Compound  Symmetry  Case  Functional  Remark  Result
amorphous HfO<sub>2</sub> with 6.7 OH/nm²  -  MoO2Cl2 adsorbed on a full inhibitor layer of aniline (bound by aniline + OH* → C6H6N* + H2O; 4.2 per nm²), 1.19 nm² slab cell, gas phase at 10 Pa  transition-state theory on r2SCAN+rVV10  not checked against measurements; one patch of a glass that a learned potential made; with estimated vibrations  log10 of the equilibrium fractional coverage by the intact molecule, ignoring reactions (400 °C) -9.5
RhAl  Pm-3m  freestanding 1.05 nm thick membrane with (110) surface orientation, made, 5 atomic layers thick, top surface covered by an ordered chlorine overlayer at 8 atoms nm⁻²  RPBE on rescaled r2SCAN geometries  this method missed its lab check on elements' work functions  work function (mean of the top and bottom faces) 4.90 eV
amorphous In-Ga-Zn oxide (In:Ga:Zn = 4:2:3)  -  In atom (bonded to 5 O; 3.43 Å from the defect) at an O vacancy holding one H (charge -1; as H on metal; the missing O was bonded to 2 In and 1 Zn; nearest metals In at 1.7 Å, In at 2.1 Å, Zn at 2.1 Å, In at 3.4 Å and In at 3.5 Å)  DFT (r2SCAN)  not checked against measurements; a learned potential made the glass; metals trap two of the electrons, and in HSE06 such forms are almost never as stable as charge +1; without the cell's charged background, about 0.2 eV higher per unit of positive charge; with the core hole its sign may differ  initial-state In 1s binding-energy shift (relative to its element's mean in the defect-free film) 0.35 eV; initial-state In 1s binding-energy shift (relative to the same atom without the defect) -0.21 eV
palladium (111) surface, bare before adsorption, with 1.3 × 10¹⁴ H atoms/cm² adsorbed  -  surface unit cell of 0.79 nm²  r2SCAN+rVV10  its electronic state is in doubt; r2SCAN+rVV10's magnetism here may be an artefact; this method missed its lab check on level shifts  work function 5.29 eV; change in work function from the unmodified surface 0.04 eV
Ge:ZrO<sub>2</sub>, tetragonal P42/nmc, 6.25% cation-site substitution with 1.56% O-site vacancies that are not charge-compensated  -  fully relaxed, single Zr<sub>30</sub>Ge<sub>2</sub>O<sub>63</sub> SQS  DFT (r2SCAN)  not checked against measurements  calculated band gap (counting any defect levels) 3.2 eV
reaction Ti(CH3NCH2)(N(CH3)2)Cl2* → Ti(N(CH3)2)Cl2* + CH3NCH2* on Si-terminated C54-TiSi2(111)  -  -  r2SCAN+rVV10//rev-vdW-DF2  this method puts whole depositions too far uphill  reaction energy (each species adsorbed separately) -0.44 eV
low-density a-InGaZnO<sub>4</sub> model with ρ = 5.53 g·cm⁻³  -  In atom (with a share of the trapped electrons; neighbours O at 2.11, 2.14, 2.21, 2.24 and 2.34 Å; nearest metal In at 3.03 Å; 4.46 Å from the defect) at interstitial H (charge -1; as a hydroxyl; nearest metals Ga at 2.4 Å, In at 2.8 Å, In at 2.8 Å, Ga at 2.9 Å and Zn at 2.9 Å)  LAK on r2SCAN geometries  such values missed their lab check, which had only other elements; a learned potential made the glass; it may ionize in a larger cell; metals trap two of the electrons, and in HSE06 such forms are almost never as stable as charge +1; includes a lasting rearrangement of the glass  quadrupole coupling C_Q of ¹¹⁵In 149 MHz; field-gradient asymmetry η 0.26
free-standing (101) slab of polar orthorhombic (Pca21) ZrO<sub>2</sub> with 8 cation layers  -  polar axis along c, 3 H<sub>2</sub>O adsorbed on each surface and 1 H⁺ transferred from the positive to the negative surface per 37 Å² cell  r2SCAN+rVV10  the same calculation in HSE06 missed its lab check; sensitive to the arrangement of H; the k-mesh can miss a band edge  ionisation energy (from the bulk band edge, polarization's positive face) 5.47 eV; ionisation energy (from the bulk band edge, polarization's negative face) 5.72 eV
clean Co(0001)  -  reaction Ru(tmm)(CO)3 → Ru(tmm)(CO)2* + CO* (Ru(tmm)(CO)3 = tricarbonyl(trimethylenemethane)ruthenium), 0.84 nm² slab cell, gas phase at 10 Pa  transition-state theory on rev-vdW-DF2//r2SCAN+rVV10  this method missed its lab check on sticking probabilities; the adsorbed molecule has a nearly broken bond; the product can fall back, so it assumes a further step that takes 1 s  log10 of the net rate per site in s⁻¹, ignoring competing reactions (150 °C) 3.4; log10 of the net rate per site in s⁻¹, ignoring competing reactions (250 °C) 2.7; log10 of the net rate per site in s⁻¹, ignoring competing reactions (350 °C) 2.1; log10 of the net rate per site in s⁻¹, ignoring competing reactions (450 °C) 1.7
near-interface C dangling bond (top-layer C_Si, three C–C back bonds) in model 4 of polar-face 4H-SiC/SiO<sub>2</sub>  -  0.9 Å into the 4H-SiC from interface 1, the Si face, (0001), of 4H-SiC against SiO2, total charge 0, reaction: C• + HF → C-F + H  r2SCAN + transition-state theory with a kT/h prefactor  one path at one site in one model; not checked against measurements  log10 of the zero-point-corrected forward rate per second (at 125 °C) -15.6; log10 of the zero-point-corrected forward rate per second (at 400 °C) -3.7; log10 of the zero-point-corrected reverse rate per second (at 125 °C) 3.1; log10 of the zero-point-corrected reverse rate per second (at 400 °C) 7.3
gaseous ZrF2(NH2)⁺  -  cation of: amidodifluorozirconium  ωB97M-V//ωB97X-D3(BJ)  -  ground-state spin multiplicity 1
amorphous In-Ga-Zn oxide (In:Ga:Zn = 5:1:3)  -  O atom (bonded to 1 Ga and 2 Zn; 3.10 Å from the defect) at interstitial H (charge -1; as H on metal; nearest metals Zn at 1.6 Å, Zn at 1.7 Å, Zn at 2.9 Å, In at 2.9 Å and Ga at 3.0 Å)  DFT (r2SCAN)  not checked against measurements; a learned potential made the glass; usually not the lowest form at this charge; without the cell's charged background, about 0.2 eV higher per unit of positive charge; with the core hole its sign may differ  initial-state O 1s binding-energy shift (relative to its element's mean in the defect-free film) -0.27 eV; initial-state O 1s binding-energy shift (relative to the same atom without the defect) 0.07 eV
gas-phase reaction Ta(vinyl)Cl4 → TaCl4 + vinyl  -  -  a collision-limit estimate on ωB97M(2)//PBE0-D3(BJ)  not checked against measurements  log10 of an upper bound on the high-pressure rate constant in s⁻¹ (200 °C) -10.8; log10 of an upper bound on the high-pressure rate constant in s⁻¹ (300 °C) -5.7; log10 of an upper bound on the high-pressure rate constant in s⁻¹ (400 °C) -2.1
carbon-bridged OSG (SiCOH) with bridging CH<sub>2</sub>:O = 1:3 (model Si<sub>32</sub>C<sub>16</sub>O<sub>48</sub>H<sub>32</sub>)  -  one NO molecule, most stable site in a single supercell, center 3.08 Å from the nearest unperturbed host atom, shortest guest–host distance d(N–O) = 2.88 Å  PBE0-D3(BJ) on r2SCAN+rVV10 geometries  not checked against measurements; the glass is a bond-switching model; the search can miss sites where the gas takes an electron or reacts  solution energy (from the free gas, negative if bound) -0.25 eV
H-terminated Si(111) (one H per surface Si atom)  -  band of the skeletal bend at Mo bonded to Cl, two O and Si (mixed with the motion of the slab's own bonds; Mo-Cl stretch of Cl bonded to Mo; one mode per cell) at the reacting site after the step Si-H* + MoO2Cl2 → Si-MoO2Cl* + HCl, 1.2 nm² supercell  r2SCAN+rVV10  the product may have lower forms; less sure, as it couples to atoms that were held  harmonic wavenumber 321 cm-1; harmonic wavenumber with D in place of H 321 cm-1
hexagonal La2O3  P-3m1  In migration by the vacancy mechanism, path: the lowest for long-range travel within one plane, on La's site, paired with a vacancy of La, charge -3  DFT (r2SCAN)  a rival form or path lies close; not checked against measurements  migration volume (positive if pressure raises the barrier) 1.5 Å³; slope of the migration barrier with tensile biaxial strain in the (001) plane 114 meV/%; slope of the migration barrier with tensile strain under uniaxial stress along [100] (minimum over orientations) -22 meV/%; slope of the migration barrier with tensile strain under uniaxial stress along [100] (maximum over orientations) 90 meV/%
gaseous MoO(OH)⁻  -  triplet, anion of: hydroxooxomolybdenum  PBE0-D3(BJ)//ωB97X-D3(BJ)  the singlet is spin-contaminated, so the true gap is probably about twice this  electronic energy of the singlet relative to the triplet 0.28 eV
the aqueous oxidation of the Si-Si bond of Si(OSiH3)2(SiH3)-SiH3 (a cluster model of silicon under its native oxide) by HO2⁻  -  3 further explicit waters, etchant at 1 mol/L, multistep oxidation  ωB97M-V/SMD//B3LYP-D4  this method missed its lab check; no saddle was found, so a constrained structure stands in for it  electronic energy of the first transition state relative to the separated reactants (Si-O forms) -42.2 kJ/mol
1T-HfS<sub>2</sub>  -  Ta<sub>i</sub>  hybrid DFT (HSE06)  -  distance from the Ta atom to its nearest neighbour, S (charge +5) 2.44 Å; distance from the Ta atom to its nearest neighbour, S (charge +4) 2.46 Å; distance from the Ta atom to its nearest neighbour, S (charge +3) 2.49 Å; distance from the Ta atom to its nearest neighbour, S (charge +2) 2.52 Å; distance from the Ta atom to its nearest neighbour, S (charge +1) 2.52 Å; distance from the Ta atom to its nearest neighbour, S (charge 0) 2.52 Å
the aqueous cleavage of the Si-O bond of Si(CH3)2(OH)-OSiH3 (a cluster model of a low-k organosilicate) by water (helped by H3PO4)  -  3 further explicit waters, etchant at 1 mol/L, associative path  ωB97M-V/SMD//B3LYP-D4  this method missed its lab check  electronic energy of the reactant complex relative to the separated reactants -42.9 kJ/mol; electronic energy of the first transition state relative to the separated reactants (Si-O forms and 2 H transfers) 31.6 kJ/mol; electronic energy of the intermediate relative to the separated reactants (adduct) 29.2 kJ/mol; electronic energy of the second transition state relative to the separated reactants (Si-O breaks and H transfer) 30.3 kJ/mol; electronic energy of the product complex relative to the separated reactants -29.5 kJ/mol
defect complex of an oxygen vacancy and an added nitrogen atom near the a-HfO<sub>2</sub>/a-InGa<sub>3</sub>Zn<sub>2</sub>O<sub>8</sub> heterointerface  -  0.1 Å into the a-HfO<sub>2</sub> from interface 2  DFT (r2SCAN)  one site in one model; the defect moves or rebonds away from this site; a lower structure may be missing; includes a wider rearrangement of the stack; its depth differs with its charge; not checked against measurements  passivation reaction energy (negative if exothermic) exchanging atoms with N2 molecules (Fermi level at mid-gap of amorphous InGa3Zn2O8) 2.56 eV; passivation reaction energy (negative if exothermic) from NH3, releasing 3/2 H2 (Fermi level at mid-gap of amorphous InGa3Zn2O8) 3.55 eV
4H-SiC  -  N<sub>i</sub>–N<sub>i</sub> center, 4H polytype, charge +1, spin 1/2, about C1 symmetry, nucleus: Si with 4 C at 1.85 to 1.90 Å, 2.78 Å from the atom with the most spin  hybrid DFT (HSE06)  this charge is never the stable one; the isotropic part lacks core polarization  principal ²⁹Si hyperfine value (smallest in size) -91.1 MHz; principal ²⁹Si hyperfine value (middle in size) -91.4 MHz; principal ²⁹Si hyperfine value (largest in size) -136 MHz
surface step RhH* + H* → Rh* + H<sub>2</sub>* on a Rh(111) surface  -  -  r2SCAN+rVV10//rev-vdW-DF2  this method puts whole depositions too far uphill; the slab's lower magnetic state isn't used  reaction energy (each species adsorbed separately) 0.66 eV
HfO<sub>2</sub> (polar orthorhombic, No. 29) doped with In and Nb on 12.5% and 12.5% of the cation sites respectively  -  fully relaxed, single Hf<sub>24</sub>In<sub>4</sub>Nb<sub>4</sub>O<sub>64</sub> SQS  hybrid DFT (HSE06)  not checked against measurements  calculated band gap (counting any defect levels) 4.7 eV